crystal; symmetry; system; experimental value; functional; remark; result
HfTi3O8; P2/c; P2/c ordering, 50% unlike pairs; -; r2SCAN; doubtful: it includes the strain energy of another functional's geometry; E_f -3.49 eV atom⁻¹
Al; Fm-3m; at 8 GPa; Al (fcc, Fm-3m) at ambient pressure: a = 4.05 Å (298 K, X-ray diffraction), density 2.7 g/cm³; PBEsol; -; "lattice parameter along the a axis 3.907 angstrom; ρ_calc 3.006 g/cm3; ⟨dNN⟩ 2.762 angstrom; d_min(Al–first shell) 2.762 angstrom; distance from Al to its farthest first-shell neighbor 2.762 angstrom; volume change -7.743 %"
CaAu2Cd; Fm-3m; -; -; AM05; -; "N(E) within ~0.2 eV of EF 0.376 states/eV per atom; ⟨vF⟩ 9.460 10⁵ m/s"
SiGeO4; I41md; uniaxial [001] strain of +2%; -; rigid-ion Morse (force field); -; lowest zone-centre optic mode frequency (negative when imaginary) 195.6 cm-1